According to PBEsol ΔSCF on r²SCAN+rVV10 geometries, a surface Zn atom (bonded to 3 O and F; 1.2 Å below the adsorbate-free surface's top heavy atom; one of 4 alike) beside reacted acetic acid (split into C2H3O2 (on Zn) and H (on F)) on fluorinated wurtzite ZnO(0001), with 5.6 bridging F per nm² (adsorbate coverage of 0.92 per nm²) (remark: its lab check passed, but had no case like this; the slab has an unscreened polarization field; the slab's own field lowers the top's lines by roughly 0.2 eV against the substrate's; its calibration, in a metal, may not carry over; other products may be lower) has a core-level Zn 2p3/2 binding energy (from the vacuum level of the adsorbate-free surface, calibrated to one measured line) of 1027.09 eV.